YZn3P3 (space group P63/mmc); SevenNet-0 (machine-learned potential); heat of formation -0.6 eV atom⁻¹
Sc4Al3 (space group P6/mmm, no. 191); PBEsol; atomic volume 20 Å³/atom